* Cr$_{2}$GeTe$_{6}$ [P$\bar{3}$1m]: r2SCAN+rVV10 abs(C$_{Q}$) for Ge 5.72 MHz, Ge NQR frequency ν$_{NQR}$ (highest line) 0.953 MHz, tellurium electric field gradient (V$_{zz}$) 31.3 ×10²¹ V/m², Te-site field-gradient asymmetry parameter 0.36
* cesium potassium vanadium bromide (CsKVBr$_{6}$) [Cm]: r2SCAN+U+rVV10 abs(C$_{Q}$) for K 0.478 MHz, K NQR frequency ν$_{NQR}$ (highest line) 0.268 MHz, vanadium electric field gradient (V$_{zz}$) 8.73 ×10²¹ V/m², V-site field-gradient asymmetry parameter 0.07, abs(C$_{Q}$) for V 11.0 MHz, V NQR frequency ν$_{NQR}$ (highest line) 2.35 MHz
* nickel ruthenium phosphide (NiRuP$_{4}$) [P2/m]: r2SCAN meta-GGA abs(C$_{Q}$) for Ru 191 MHz, Ru NQR frequency ν$_{NQR}$ (highest line) 53.1 MHz
* Ge$_{2}$MnNa$_{4}$Se$_{6}$ [C2]: r2SCAN meta-GGA abs(C$_{Q}$) for Ge 26.7 MHz, Ge NQR frequency ν$_{NQR}$ (highest line) 4.46 MHz
* Cu$_{3}$Au$_{3}$Ga intermetallic [P6$_{3}$/m]: r2SCAN meta-GGA abs(C$_{Q}$) for Ga 4.15 MHz, Ga NQR frequency ν$_{NQR}$ (highest line) 2.07 MHz
* Cu$_{2}$GeSe$_{4}$ [I$\bar{4}$2m]: r2SCAN meta-GGA abs(C$_{Q}$) for Ge 0.424 MHz, Ge NQR frequency ν$_{NQR}$ (highest line) 0.071 MHz, selenium electric field gradient (V$_{zz}$) 24.7 ×10²¹ V/m², Se-site field-gradient asymmetry parameter 0.20
* Ru3GaAl2 [Cmmm]: r2SCAN meta-GGA abs(C$_{Q}$) for Al 0.490 MHz, Al NQR frequency ν$_{NQR}$ (highest line) 0.147 MHz
* SrPd$_{2}$Ag$_{10}$ intermetallic [Fmmm]: r2SCAN meta-GGA abs(C$_{Q}$) for Pd 88.4 MHz, Pd NQR frequency ν$_{NQR}$ (highest line) 23.9 MHz